Zr5Ge3 [#193] was studied in DFT (r2SCAN), where its Drude momentum relaxation time of electrons at room temperature in r2SCAN, with any spin-orbit coupling correction included equals 14.3 fs, its electrical resistivity due to phonon scattering at 77 K in the Ziman approximation, using r2SCAN with any correction for spin-orbit interaction equals 6.45 micro-ohm cm, its Drude plasma energy at the r2SCAN level, with any correction for the spin-orbit interaction equals 2.79 eV, its relative increase in electron-phonon resistivity with temperature at room temperature in r²SCAN (spin-orbit correction included, if any) equals 0.365 % per K, its ρ_max/ρ_min over crystal directions equals 2.13 and its e-ph-limited resistivity at room temperature, minimised over current direction equals 28.50 micro-ohm cm.

KAg3Cd2 [Cmcm] was studied in DFT (r2SCAN), where its Drude momentum relaxation time of electrons at room temperature in r2SCAN, with any spin-orbit coupling correction included equals 21.7 fs, its electrical resistivity due to phonon scattering at 77 K in the Ziman approximation, using r2SCAN with any correction for spin-orbit interaction equals 4.12 micro-ohm cm, its Drude plasma energy at the r2SCAN level, with any correction for the spin-orbit interaction equals 3.49 eV, its relative increase in electron-phonon resistivity with temperature at room temperature in r²SCAN (spin-orbit correction included, if any) equals 0.341 % per K, its ρ_max/ρ_min over crystal directions equals 3.98 and its e-ph-limited resistivity at room temperature, minimised over current direction equals 11.63 micro-ohm cm.